First-principles data

- InGaZnO4 (amorphous, low density, 5.53 g/cm³), Ga atom (neighbours O at 1.82, 1.84, 1.85 and 1.86 Å; nearest metal Zn at 2.72 Å), undefected host, quenched structure no. 2: DFT-r2SCAN (remark: not checked against measurements; a learned potential made the glass) initial-state Ga 1s binding energy relative to the average for gallium in the defect-free film 0.00 eV